At the r2SCAN+rVV10 level, monoclinic Ca6SeTe5 (010) (space group C2/m, #12) (Ca2Te2 termination above Ca2TeSe) shows a surface energy per unit area of 0.78 J/m^2. According to DFT-r2SCAN, cubic intermetallic Ag3Sn (111) (space group Fm-3m, #225) (half a plane of Sn termination above Ag) has a surface energy per unit area of 0.83 J/m^2. According to r2SCAN+rVV10, monoclinic F10Se2Sr (40-1) (space group C2/c, #15) (half a plane of F termination above SeF, F, F, half a plane of F, Sr, 2 F, F, F, SeF, SeF, F, F, 2 F and Sr) has a surface energy per unit area of 0.25 J/m^2. At the r2SCAN+U level, tetragonal dysprosium molybdenum oxide Dy2Mo2O7 (100) (space group I41/a, #88) (half a plane of O termination above half a plane of DyMo, half a plane of O and DyMoO3) shows a surface energy per unit area of 1.40 J/m^2. At the DFT-r2SCAN level, tetragonal tin germanide SnGe3 (100) (space group P-4m2, #115) (half a plane of Ge termination above SnGe) shows a surface energy per unit area of 1.04 J/m^2. According to DFT-r2SCAN, the (01-1) surface of Ca4HfN4 (space group P-1) (ending in Ca over N) has a surface energy per unit area of 1.07 J/m^2. According to DFT-r2SCAN, stannite Cu2GeHgS4 (001) (space group I-42m, #121) (half a plane of Cu termination above 2 S) has a surface energy per unit area of 0.37 J/m^2. According to DFT-r2SCAN, orthorhombic calcium molybdenum nitride Ca5MoN5 (010) (space group Pbcm, #57) (N termination above N and 2 Ca) has a surface energy per unit area of 0.89 J/m^2. At the DFT-r2SCAN level, cubic thulium rhodium carbide TmRh3C (110) (space group Pm-3m, #221) (half a plane of Rh termination above TmRhC) shows a surface energy per unit area of 2.09 J/m^2. According to DFT-r2SCAN, the (101) surface of La3IrO7 (space group Cmcm) (ending in half a plane of O over O and O) has a surface energy per unit area of 0.96 J/m^2. At the DFT-r2SCAN level, the (0001) surface of Ba3Lu4O9 (space group R32) (ending in Lu over 3 O) shows a surface energy per unit area of 1.48 J/m^2. At the DFT-r2SCAN level, monoclinic calcium aluminum oxide CaAl2O4 (001) (space group P21/c, #14) (2 O termination above O) shows a surface energy per unit area of 1.69 J/m^2.